With r2SCAN meta-GGA, we obtain for cubic double perovskite barium zinc tungstate a rms displacement along one axis at 298 K (Ba) of 0.078 Å, a rms displacement along one axis at 298 K (Zn) of 0.082 Å, a rms displacement along one axis at 298 K (W) of 0.057 Å and a rms displacement along one axis at 298 K (O) of 0.085 Å.
Calculations on MnCr2F8 (I-42m) (at 600 K) with r2SCAN+U yield a lattice thermal conductivity of 2.6 W/(m K), an isotopically pure lattice thermal conductivity of 2.6 W/(m K), a lattice thermal conductivity in 100 nm grains of 2.4 W/(m K), a lattice thermal diffusivity of 0.73 mm²/s, an isochoric heat capacity of 3.51 MJ/(m³ K) and a heat capacity weighted anharmonic linewidth percent of frequency of 5.1.
With r2SCAN + SOC, we obtain for conduction electrons in trigonal Ca2(CN2)F2 (P-3m1) a Seebeck coefficient at 900 K (doping 1e+18 per cm³) of -598 μV/K, a Seebeck coefficient at 900 K (doping 1e+19 per cm³) of -400 μV/K, a Seebeck coefficient at 900 K (doping 1e+20 per cm³) of -211 μV/K and a Seebeck coefficient at 900 K (doping 1e+21 per cm³) of -57 μV/K.
Calculations on trirutile zinc tantalate (at 300 kelvin) with r2SCAN meta-GGA yield a cubic forces at classical thermal displacements percent of harmonic of 15, a four phonon percent of heat carrying phonons scattering of 14 and a tunnelling percent of conductivity of 15.
With r2SCAN+rVV10, we obtain for tetragonal AgCu2NbSe4 (P-42m) an isochoric specific heat at 298 K of 0.293 J/(g K).
Calculations on tetragonal PtZn3 (I4/mmm) with r2SCAN meta-GGA yield a resistivity at 300 K (a) of 8.5 μΩ cm and a resistivity at 300 K (c) of 16 μΩ cm.
With r2SCAN + SOC, we obtain for K2Sn2S5 (C2/c) a undoped Seebeck coefficient (best conducting, 900 K) of -667 μV/K, a undoped Seebeck coefficient (second, 900 K) of -686 μV/K and a undoped Seebeck coefficient (third, 900 K) of -678 μV/K.
With r2SCAN meta-GGA, we obtain for α-strontium pyrovanadate (P-1) a static dielectric constant of 10.5.
With r2SCAN meta-GGA, we obtain for monoclinic MgZnSi2O6 (C2/c) (at 300 kelvin) a lattice thermal conductivity of 7.0 W/(m K), an isotopically pure lattice thermal conductivity of 7.1 W/(m K), a lattice thermal conductivity in 100 nm grains of 4.8 W/(m K), a lattice thermal diffusivity of 2.8 mm²/s, an isochoric heat capacity of 2.51 MJ/(m³ K) and a heat capacity weighted anharmonic linewidth percent of frequency of 1.7.
Calculations on tetragonal Ba2RhO3F (P4/nmm) with r2SCAN meta-GGA (remark: without LO-TO splitting) yield a highest zone-center phonon frequency of 607 cm⁻¹.
Calculations on rhombohedral Nb5Al2C3 (R-3m) with r2SCAN meta-GGA yield a nearest neighbours (Nb–C) of 2.18 Å and a nearest neighbours (Nb–Al) of 2.87 Å.
With HSE06 + SOC, we obtain for tetragonal CuGa3As2Se2 (P-4m2) a undoped Seebeck coefficient (600 K) of -562 μV/K and a undoped Seebeck coefficient (900 K) of -384 μV/K.
With r2SCAN meta-GGA, we obtain for monoclinic Be2Si2AsP3 (C2) a mean longitudinal polar phonon of 63 meV.
With r2SCAN meta-GGA, we obtain for rhombohedral Ba4Ir3TaO12 (R-3m) a rms displacement along one axis at 298 K (Ba) of 0.084 Å, a rms displacement along one axis at 298 K (Ir) of 0.055 Å, a rms displacement along one axis at 298 K (Ta) of 0.055 Å and a rms displacement along one axis at 298 K (O) of 0.086 Å.
With r2SCAN+rVV10, we obtain for triclinic GaSe2 (P-1) an energy above hull of 89 meV/atom, a cohesive energy of 3.30 eV/atom and a density of 4.92 g/cm³.
With HSE06 + SOC, we obtain for trigonal ordered HfSe0.5S1.5 (P-3m1) a undoped conductivity over relaxation time (a, 900 K) of 0.0014 ×10¹⁸ per Ω m s and a undoped conductivity over relaxation time (c, 900 K) of 0.00083 ×10¹⁸ per Ω m s.
Calculations on monoclinic In2AlAsSe3 (Cm) with r2SCAN+rVV10 and r2SCAN (remark: signs depend on the cell's orientation) yield a piezoelectric strain coefficient (d11) of -4.1 pC/N, a piezoelectric strain coefficient (d12) of -0.8 pC/N, a piezoelectric strain coefficient (d13) of 1.4 pC/N, a piezoelectric strain coefficient (d15) of -8.9 pC/N, a piezoelectric strain coefficient (d24) of 3.4 pC/N and a piezoelectric strain coefficient (d26) of -13.0 pC/N.
Calculations on monoclinic CaBeB2O5 (P2_1/c) with r2SCAN meta-GGA (remark: without LO-TO splitting) yield a highest zone-center phonon frequency of 1440 cm⁻¹.
With r2SCAN + SOC, we obtain for conduction electrons in monoclinic C6H8Cl2N2O2Zn (Pc) (remark: The electrons are so heavy that they may hop rather than move in bands, which the calculation assumes) a Seebeck coefficient at 600 K (doping 1e+18 per cm³) of -758 μV/K, a Seebeck coefficient at 600 K (doping 1e+19 per cm³) of -560 μV/K, a Seebeck coefficient at 600 K (doping 1e+20 per cm³) of -361 μV/K and a Seebeck coefficient at 600 K (doping 1e+21 per cm³) of -157 μV/K.
Calculations on triclinic MgMn2GaO6 (P1) with r2SCAN+U yield a mean phonon frequency of 391 cm-1, a Debye temperature of the mean phonon frequency of 749 K, a widest phonon gap of 0 cm-1, a zero point energy of 72.7 meV/atom and an isochoric specific heat at 298 K of 0.614 J/(g K).
Calculations on monoclinic La2AgP2O (C2/m) (at 600 kelvin) with r2SCAN meta-GGA yield a median speed (heat carriers along the best direction) of 1.9 km/s and a median lifetime (heat carriers along the best direction) of 4.5 ps.
Calculations on jervisite (NaScSi2O6) with r2SCAN meta-GGA yield a highest polar longitudinal frequency of 1150 cm-1.
Calculations on tavorite-type lithium iron fluorosulfate with r2SCAN+U yield an energy above hull of 9 meV/atom and a density of 3.23 g/cm³. In experiments on it, the density is 3.23 g/cm³ (triclinic).
Calculations on Na2GeO3 (Cmc21) with r2SCAN meta-GGA yield a vibrational free energy (50 K) of 63 meV/atom, a vibrational free energy (100 K) of 61 meV/atom, a vibrational free energy (200 K) of 51 meV/atom, a vibrational free energy (298 K) of 33 meV/atom, a vibrational free energy (600 K) of -60 meV/atom and a vibrational free energy (1000 K) of -238 meV/atom.
Calculations on p-type carriers in monoclinic CaLa2B10O19 (lanthanum calcium borate) (C2) with HSE06 + SOC (remark: The holes are so heavy that they may hop rather than move in bands, which the calculation assumes) yield a Seebeck coefficient at 300 K (doping 1e+18 per cm³) of 738 μV/K, a Seebeck coefficient at 300 K (doping 1e+19 per cm³) of 540 μV/K, a Seebeck coefficient at 300 K (doping 1e+20 per cm³) of 343 μV/K and a Seebeck coefficient at 300 K (doping 1e+21 per cm³) of 157 μV/K.
With r2SCAN + SOC, we obtain for electrons in Sr6CaZr(BO3)6 (R-3) (remark: The electrons are so heavy that they may hop rather than move in bands, which the calculation assumes) a Seebeck coefficient at 600 K (doping 1e+18 per cm³) of -768 μV/K, a Seebeck coefficient at 600 K (doping 1e+19 per cm³) of -570 μV/K, a Seebeck coefficient at 600 K (doping 1e+20 per cm³) of -371 μV/K and a Seebeck coefficient at 600 K (doping 1e+21 per cm³) of -173 μV/K.
With r2SCAN meta-GGA, we obtain for defect chalcopyrite zinc aluminum selenide an isochoric specific heat at 298 K of 0.365 J/(g K).
Calculations on conduction electrons in orthorhombic GeO (germanium monoxide) (Pmn2_1) with r2SCAN + SOC yield a Seebeck coefficient at 900 K (doping 1e+18 per cm³) of -659 μV/K, a Seebeck coefficient at 900 K (doping 1e+19 per cm³) of -465 μV/K, a Seebeck coefficient at 900 K (doping 1e+20 per cm³) of -270 μV/K and a Seebeck coefficient at 900 K (doping 1e+21 per cm³) of -106 μV/K.
With HSE06 + SOC, we obtain for orthorhombic ordered Cd0.5Zn0.5O (Pna2_1) a undoped Seebeck coefficient with scattering by density of states (900 K) of -871 μV/K.
With r2SCAN meta-GGA, we obtain for In2(HPO3)3 (P63/m) (at 300 K) a frequency below which heat is carried in 100 nm grains (50%) of 41 cm-1 and a frequency below which heat is carried in 100 nm grains (90%) of 97 cm-1.
Calculations on p-type carriers in orthorhombic CaMg2WN4 (Pmn2_1) with HSE06 + SOC yield a highest power factor over relaxation time (300 K) of 24 ×10¹⁰ W/(m K² s), a highest power factor over relaxation time (600 K) of 37 ×10¹⁰ W/(m K² s) and a highest power factor over relaxation time (900 K) of 39 ×10¹⁰ W/(m K² s).
With r2SCAN + SOC, we obtain for holes in BaMg3TiN4 (Cm) a Seebeck coefficient at 600 K (doping 1e+18 per cm³) of 757 μV/K, a Seebeck coefficient at 600 K (doping 1e+19 per cm³) of 559 μV/K, a Seebeck coefficient at 600 K (doping 1e+20 per cm³) of 363 μV/K and a Seebeck coefficient at 600 K (doping 1e+21 per cm³) of 186 μV/K.